Task: estimate the HSE06-D3(BJ)//r²SCAN+rVV10 result for the etch step ClF3(g) → ClF (near the surface, with no covalent bond to it) + 2 F (together on the site's own Si), with the surface's Si-Si (the named bond) parted (the first reaction of ClF3 near the Si-Si back bond of (*Si)3SiF) on Si(111), with one F on each top Si atom (1.15 nm² cell) (remark: not checked against measurements; its electronic state is in doubt).
Answer: reaction energy ΔE_r from the isolated reactants to the product -3.80 eV

Task: estimate the r²SCAN+rVV10//rev-vdW-DF2 result for Mo(PF2)(PF3)2(a) → Mo(PF2)(PF3)(a) + PF3(a) on the molybdenum (110) surface (remark: the same calculation in rev-vdW-DF2 missed its lab check; further bonds break past the saddle).
Answer: activation barrier relative to the adsorbed reactant 0.39 eV

Task: estimate the HSE06 on r²SCAN geometries result for an In atom (bonded to 5 O at 2.07 to 2.39 Å) in InGaZnO4 (amorphous, low density, 5.53 g/cm³) (non-defective cell, melt-quench realization 5) (remark: such values missed their lab check, which had only other elements; a learned potential made the glass; the sign means little, as η is near 1).
Answer: ¹¹⁵In NMR quadrupolar coupling parameter C_Q 200 MHz

Q: What does r2SCAN meta-GGA give for trigonal SiO2 in P3_121 (α-quartz phase, (11-20) biaxial tension with equal in-plane strains, zero out-of-plane normal stress) (remark: past the first instability in r2SCAN)?
A: The in-plane normal stress along [1-100] at maximum stress (tension positive) is 46.4 GPa, the normal stress σ acting in the plane at 90° to [1-100], at the highest point of the stress-strain curve (σ > 0 in tension) is 40.5 GPa, the shortest Si–O bond length at peak stress among bonds present in the unstrained crystal is 1.69 Å and the maximum Si–O bond length at peak stress (bonds as defined in the unstrained crystal) is 1.87 Å.

Task: estimate the DFT (PBEsol) result for Sr-doped zinc-blende ZnO (25% of cations replaced) (fully relaxed, single Zn36Sr12O48 SQS) (remark: not checked against measurements).
Answer: energy above the wurtzite phase 43.7 meV per formula unit

Task: estimate the rev-vdW-DF2 result for the dissociation of adsorbed Al(CH3CH(CH3)O)Cl into Al(CH3CH(CH3)O)* and Cl* on Al-terminated γ-TiAl(110) (remark: this method puts whole depositions too far uphill).
Answer: energy of reaction with all species adsorbed separately 0.83 eV

Q: What does r2SCAN meta-GGA give for polar orthorhombic ZrO2 (space group 29) with cation-site Sr at 3.12% and compensating O vacancies on 1.56% of the O sublattice (fully relaxed, single Zr31SrO63 SQS) (remark: not checked against measurements)?
A: The one third of the trace of the optical dielectric tensor is 4.97.

Task: estimate the r²SCAN with spin–orbit coupling result for hexagonal SrPd5 in P6/mmm (crystal structure from r2SCAN).
Answer: product of bulk resistivity and electron mean free path for current along a, with constant mean free path 13.4 ×10⁻¹⁶ Ω m², c-axis ρ₀λ figure of merit in the constant-mean-free-path approximation 7.37 ×10⁻¹⁶ Ω m² and resistivity times electron mean free path (same λ for all states, from the directional mean of the conductivity) 10.5 ×10⁻¹⁶ Ω m²

Task: estimate the DD-PBE0 on HSE06 geometries result for a Fe-for-Si substitution in sinoite (Si2N2O) (charge +1, spin 3/2, about C1 symmetry, nucleus: Si with 1 O at 1.61 Å and 3 N at 1.71 to 1.75 Å, 3.04 Å from the atom with the most spin) (remark: the ground state is unsure; the isotropic part lacks core polarization).
Answer: isotropic part of the ²⁹Si hyperfine tensor -10.1 MHz and anisotropic ²⁹Si hyperfine constant b (A∥ = a + 2b) -0.91 MHz

Q: What does rev-vdW-DF2 give for CH3Cl adsorbed on the Al-terminated RuAl(100) surface (remark: this method missed its lab check on binding energies)?
A: The ΔG_ads (harmonic approximation, 200 °C, 10 Pa) is 0.67 eV, the ΔG_ads (harmonic approximation, 300 °C, 10 Pa) is 0.87 eV and the ΔG_ads (harmonic approximation, 400 °C, 10 Pa) is 1.06 eV.

Task: estimate the HISS result for oxygen interstitial (O_i) in a-In-Ga-Zn-O with In:Ga:Zn = 3:2:1 (site hosting a peroxide (O₂²⁻) unit at defect charge 0, one O lying 2.10 and 2.12 Å from two In, the other 2.18 Å from Zn and 2.21 Å from In, electron chemical potential at the CBM, ½O2 reference state) (remark: a learned potential made the glass; not checked against measurements, and a related check on crystals missed; a single hole may be bound too weakly; one site in one model; a lower form of another sort isn't counted).
Answer: formation energy in charge state -1 -0.01 eV

Task: estimate the DFT-LDA result for a SrTiO3-based perovskite alloy with 1 La on the Sr sublattice and 1 Al on the Ti sublattice per 4 formula units ((001) film, biaxial strain ε = +3%, minimum-energy configuration among those sampled, P1) (remark: not checked against measurements; for one orientation of the dopants).
Answer: strain energy relative to the unstrained cell 112.0 meV per formula unit and in-plane stress (σ_xx + σ_yy)/2 (tensile positive) 9.0 GPa

Q: What does r2SCAN meta-GGA give for Al-site Mo at the [1-10] symmetric tilt Σ3 (111) grain boundary in CsCl-type NiAl (on the Al site under the strongest compression, 1 solute/0.57 nm²) (remark: not checked against measurements)?
A: The segregation energy E_seg (zero: solute substituting in bulk NiAl, negative: bound) is 0.00 eV.

Q: What does r2SCAN meta-GGA give for an O atom (bonded to 2 In and 2 Ga; 2.80 Å from the defect) at interstitial H (charge +1; as a hydroxyl; nearest metals Ga at 2.4 Å, Ga at 2.5 Å, In at 2.6 Å, In at 2.9 Å and In at 3.1 Å) in amorphous In-Ga mixed oxide with a molar In-to-Ga ratio of 1:2 (remark: such values missed their lab check; a learned potential made the glass)?
A: The ¹⁷O quadrupolar coupling constant C_Q is -1.13 MHz and the EFG tensor asymmetry is 0.53.

Task: estimate the optB88-vdW//rev-vdW-DF2 result for the CH3CH2C(O)CHCHCHCH/Ru(0001) adsorption system (remark: the same calculation in rev-vdW-DF2 missed its lab check).
Answer: formation energy (gas-phase references: CH4, H2O, H2) 4.91 eV

Task: estimate the RPBE result for vacancy-assisted diffusion of substitutional Mo on Al sites in cubic Al in Fm-3m (path: the lowest for long-range travel) (remark: the same calculation in PBEsol missed its lab check).
Answer: migration volume (positive if pressure raises the barrier) 3.4 Å3, biaxial strain sensitivity of the activation energy for migration, (111) plane, tension positive, signed minimum over orientations -47 meV/%, rate of change of the diffusion barrier with equibiaxial tensile strain in the (111) plane, highest value over orientations 11 meV/%, lower limit over orientations of the slope of hopping barrier versus tensile strain, uniaxial loading along [100] -77 meV/% and highest change in migration barrier per unit tensile strain over all orientations, uniaxial stress along [100] 31 meV/%